Calculations on Sr5Ga (space group P4/mmm) (on the lattice of Ca5Ga) with PBEsol yield a resistivity from phonons at 300 K (in the basal plane) of 60.18 μΩ cm, an electron-phonon coupling constant λ of 0.324 and an electrons' mean free path at 300 K of 4.177 nm. With r2SCAN, we obtain for RhCu (space group #99) (lattice fixed to that of PtCu) a resistivity from phonons at 300 K (in the basal plane) of 20.87 μΩ cm, a resistivity from phonons at 300 K (along c) of 30.79 μΩ cm, an electron-phonon coupling constant λ of 0.398 and an electrons' mean free path at 300 K of 4.121 nm. With PBEsol, we obtain for Mo2N (space group #194) a resistivity from phonons at 300 K (in the basal plane) of 30.40 μΩ cm, a resistivity from phonons at 300 K (along c) of 25.96 μΩ cm, an electron-phonon coupling constant λ of 0.796 and an electrons' mean free path at 300 K of 2.711 nm. With r2SCAN, we obtain for MgRh2B2 (space group #139) (lattice fixed to that of MgCo2B2) a resistivity from phonons at 300 K (in the basal plane) of 6.382 μΩ cm, a resistivity from phonons at 300 K (along c) of 13.66 μΩ cm, an electron-phonon coupling constant λ of 0.182 and an electrons' mean free path at 300 K of 23.03 nm. With r2SCAN, we obtain for Ti2V2Pt (space group I4/mmm) a resistivity from phonons at 300 K (in the basal plane) of 30.96 μΩ cm, a resistivity from phonons at 300 K (along c) of 67.30 μΩ cm, an electron-phonon coupling constant λ of 0.680 and an electrons' mean free path at 300 K of 2.848 nm. With r2SCAN, we obtain for TaCu3 (space group #187) a resistivity from phonons at 300 K (in the basal plane) of 22.82 μΩ cm, a resistivity from phonons at 300 K (along c) of 31.86 μΩ cm, an electron-phonon coupling constant λ of 0.961 and an electrons' mean free path at 300 K of 4.188 nm. With r2SCAN, we obtain for Ti4RuAlN2 (space group P-6m2) (remark: doubtful) a resistivity from phonons at 300 K (in the basal plane) of 55.83 μΩ cm, a resistivity from phonons at 300 K (along c) of 120.7 μΩ cm, an electron-phonon coupling constant λ of 0.667 and an electrons' mean free path at 300 K of 2.760 nm. Calculations on YHfB4 (space group #191) with r2SCAN yield a resistivity from phonons at 300 K (in the basal plane) of 7.432 μΩ cm, an electron-phonon coupling constant λ of 0.275 and an electrons' mean free path at 300 K of 16.73 nm. With r2SCAN, we obtain for Ta3VW4 (space group #123) a resistivity from phonons at 300 K (in the basal plane) of 7.959 μΩ cm, a resistivity from phonons at 300 K (along c) of 10.04 μΩ cm, an electron-phonon coupling constant λ of 0.509 and an electrons' mean free path at 300 K of 9.270 nm. With r2SCAN, we obtain for ScRu6P4 (space group #187) a resistivity from phonons at 300 K (in the basal plane) of 95.97 μΩ cm, a resistivity from phonons at 300 K (along c) of 23.96 μΩ cm, an electron-phonon coupling constant λ of 0.523 and an electrons' mean free path at 300 K of 4.851 nm. Calculations on Ti2C (space group #162) (lattice fixed to that of W2C) with PBEsol (remark: doubtful) yield a resistivity from phonons at 300 K (in the basal plane) of 265.0 μΩ cm, a resistivity from phonons at 300 K (along c) of 242.8 μΩ cm, an electron-phonon coupling constant λ of 2.396 and an electrons' mean free path at 300 K of 1.007 nm. With r2SCAN, we obtain for Pt2CuAl3 (space group #164) a resistivity from phonons at 300 K (in the basal plane) of 10.66 μΩ cm, a resistivity from phonons at 300 K (along c) of 18.34 μΩ cm, an electron-phonon coupling constant λ of 0.462 and an electrons' mean free path at 300 K of 14.84 nm. With r2SCAN, we obtain for PdAgCu (space group P3m1) a resistivity from phonons at 300 K (in the basal plane) of 3.502 μΩ cm, a resistivity from phonons at 300 K (along c) of 3.532 μΩ cm, an electron-phonon coupling constant λ of 0.142 and an electrons' mean free path at 300 K of 29.37 nm. With r2SCAN, we obtain for Mo5Nb3 (space group #123) (lattice fixed to that of Ta5Nb3) a resistivity from phonons at 300 K (in the basal plane) of 6.216 μΩ cm, a resistivity from phonons at 300 K (along c) of 8.798 μΩ cm, an electron-phonon coupling constant λ of 0.254 and an electrons' mean free path at 300 K of 15.76 nm. Calculations on LaScCuSi2 (space group #119) with r2SCAN yield a resistivity from phonons at 300 K (in the basal plane) of 95.51 μΩ cm, a resistivity from phonons at 300 K (along c) of 41.74 μΩ cm, an electron-phonon coupling constant λ of 0.469 and an electrons' mean free path at 300 K of 4.025 nm. Calculations on YTiPt4Al2 (space group #187) with r2SCAN yield a resistivity from phonons at 300 K (in the basal plane) of 24.32 μΩ cm, a resistivity from phonons at 300 K (along c) of 72.67 μΩ cm, an electron-phonon coupling constant λ of 0.406 and an electrons' mean free path at 300 K of 5.263 nm.